DFT results

GGA-PBEsol gives Bi$_3$SbSeTe$_5$ (Imm2) (remark: doubtful: the cell and its end members may not have kept one structure) an energy relative to the composition-weighted average of Sb$_4$SeTe$_5$ and Bi$_4$SeTe$_5$ in their Imm2 forms of 2.029 meV/atom.